Computed values

crystal; case; theory; remark; result
Si(100)-(2×1):H with one H bonded to each Si of every dimer; "band of the C-C stretch of CH3 bonded to C (mixed with the N-C stretch of CH3 bonded to N; N-C stretch of CH2 bonded to C and N; the 2nd highest in wavenumber of 3 such; one mode per cell) at the reacting site after the step Si-H* + Hf(NEtMe)4 → Si-Hf(NEtMe)3* + HNEtMe, 1.2 nm² per periodic cell"; rev-vdW-DF2; "not checked against measurements; the product may have lower forms"; surface-normal component of the infrared intensity per cell 0.4 km/mol
β-Si₃N₄(0001) covered with OH (6.0 nm⁻²) and NH (6.0 nm⁻²); "band of the antisymmetric Si-C stretch of CH3 bonded to Si (mixed with the rock of CH3 bonded to Si; one mode per cell) at the reacting site after the step O-H* + SiMe3(NMe2) → O-SiMe3* + HNMe2, 1.5 nm² per periodic cell"; r²SCAN+rVV10; "not checked against measurements; the product may have lower forms"; surface-normal component of the infrared intensity per cell 1.8 km/mol
clean (001) surface of Si₀.₇₅Ge₀.₂₅, 2×1-reconstructed; band of the rock of AsH2 bonded to Si (one mode per cell) at the reacting site after the step AsH3(g) → AsH2* + H* (at the two atoms of one dimer (bare Si and bare Si)), 2.4 nm² per periodic cell; DFT (PBEsol); "not checked against measurements; the product may have lower forms"; surface-normal component of the infrared intensity per cell 2.0 km/mol
Ir(111), with a quarter layer of O in fcc hollows (2×2); "band of the bend of CH bonded to two C, Ir and Pt (the 3rd highest in wavenumber of 4 such; one mode per cell) at the reacting site after the step Pt(MeCp)Me3 → C9H15Pt* + H* (Pt(MeCp)Me3 dissociates at a C-H bond of the ring's methyl), 1.0 nm² cell"; rev-vdW-DF2; "not checked against measurements; the product may have lower forms"; surface-normal component of the infrared intensity per cell 3.5 km/mol
α-cristobalite SiO₂(101) at a coverage of 4.9 NH₂ nm⁻²; "band of the scissor of NH2 bonded to Hf and Si (mixed with the scissor of NH2 bonded to Si; 2 modes per cell) at the reacting site after the step N-H* + HfCl4 → N-HfCl3* + HCl, 1.6 nm² per periodic cell"; DFT (PBEsol); "not checked against measurements; one of several forms of this termination; the product may have lower forms; rough, from few k-points"; integrated IR absorption intensity per cell, summed over both in-plane polarisations 21 km/mol
clean (110) surface of molybdenum; "band of the C-H stretch of CH3 bonded to three Mo (the 2nd highest in wavenumber of 3 such; one mode per cell) at the reacting site after the step InMe3 → InMe2* + Me*, 1.1 nm² per periodic cell"; r²SCAN+rVV10; "not checked against measurements; the product may have lower forms"; surface-normal component of the infrared intensity per cell 0.1 km/mol
clean (111) surface of copper; "band of the bend of CH bonded to two C and Cu (mixed with the bend of CH bonded to two C and Ru; the 6th highest in wavenumber of 8 such; one mode per cell) at the reacting site after the step RuCp2 → Ru(C5H5)* + C5H5*, 0.9 nm² per periodic cell"; r²SCAN+rVV10; "not checked against measurements; the product may have lower forms"; surface-normal component of the infrared intensity per cell 0.0 km/mol
clean (0001) surface of ruthenium; "band of the umbrella of CH3 bonded to N (mixed with the antisymmetric deformation of CH3 bonded to Si; 2 modes per cell) at the reacting site after the step SiMe3* → SiMe2* + Me* (earlier: SiMe3(NMe2) dissociates at its bond to NMe2), 1.0 nm² per periodic cell"; DFT (PBEsol); "not checked against measurements; the product may have lower forms"; surface-normal component of the infrared intensity per cell 2.5 km/mol
clean (111) surface of rhodium; band of the antisymmetric C-H stretch of CH3 bonded to Al and Rh (2 modes per cell) at the reacting site after the step AlMe3 → AlMe2* + Me*, 1.0 nm² per periodic cell; rev-vdW-DF2; "not checked against measurements; the product may have lower forms"; surface-normal component of the infrared intensity per cell 2.6 km/mol
hydroxylated α-Al₂O₃(11̄02) (4.1 terminal OH/nm², 4.1 bridging OH/nm²); "band of the O-H stretch of hydrogen-bonded OH bonded to three Al (the higher in wavenumber of 2 such; one mode per cell) at the reacting site after the step O-H* + HfCl4 → O-HfCl3* + HCl, 1.2 nm² per periodic cell"; r²SCAN+rVV10; "not checked against measurements; the product may have lower forms"; surface-normal component of the infrared intensity per cell 99 km/mol
(101̄0) face of AlN whose topmost Al atoms each carry one OH and whose topmost N atoms each carry one H; band of the antisymmetric Al-N stretch of NH bonded to three Al (one mode per cell) at the reacting site before the step O-H* + HfCl4 → O-HfCl3* + HCl, 0.9 nm² per periodic cell; HSE06-D3(BJ); "not checked against measurements; this method's intensities are noisy here, and weak ones by twofold or more; less sure, as it couples to atoms that were held"; surface-normal component of the infrared intensity per cell 0.6 km/mol
amorphous InGaZnO₄ with a surface OH density of 6.9 nm⁻²; "band of the Al-O stretch of OH bonded to Al (mixed with the skeletal bend at Ga bonded to five O; the lower in wavenumber of 2 such; one mode per cell) at the reacting site after the step O-AlMe(OiPr)* + H2O → O-Al(OH)(OiPr)* + CH4 (earlier: AlMe2(OiPr) monomer binds at O-H and loses Me as CH4), 1.2 nm² per periodic cell"; r²SCAN+rVV10; "not checked against measurements; one small patch, and a learned potential made the glass; the product may have lower forms"; surface-normal component of the infrared intensity per cell 3.0 km/mol
Si₀.₅Ge₀.₅(100) with OH on the Si atom and H on the Ge atom of every dimer, alternating sides along the row; "band of the Si-O stretch of O bonded to Mo and Si (mixed with the Mo-O stretch of O bonded to Mo and Si; bend of GeH bonded to three Si; one mode per cell) at the reacting site after the step O-H* + MoO2Cl2 → O-MoO2Cl* + HCl, 1.2 nm² per periodic cell"; DFT (PBEsol); "not checked against measurements; one random arrangement of the alloy; the product may have lower forms"; surface-normal component of the infrared intensity per cell 0.6 km/mol
Ge(100)-2×1 saturated with one SH and one H per dimer (SH groups aligned on one side of the row); band of the Ge-H stretch of GeH bonded to three Ge (4 modes per cell) at the reacting site before the step S-H* + HfCl4 → S-HfCl3* + HCl, 1.3 nm² per periodic cell; rev-vdW-DF2; not checked against measurements; surface-normal component of the infrared intensity per cell 40 km/mol
zinc-blende ZnS(110) with 1 ML of H₂S (one per surface Zn), one-third dissociated into SH and H; band of the less bonded S-H stretch of hydrogen-bonded SH2 bonded to Zn (one mode per cell) at the reacting site before the step S-H* + SiMe3(NMe2) → S-SiMe3* + HNMe2, 1.2 nm² per periodic cell; DFT (PBEsol); "not checked against measurements; rough, from few k-points"; integrated IR absorption intensity per cell, summed over both in-plane polarisations 280 km/mol
adsorbate-free GaAs(110); band of the torsion of CH3 bonded to N (one mode per cell) at the reacting site after the step SiMe3(NMe2) → SiMe3* + NMe2*, 1.4 nm² per periodic cell; r²SCAN+rVV10; "not checked against measurements; the product may have lower forms"; surface-normal component of the infrared intensity per cell 0.1 km/mol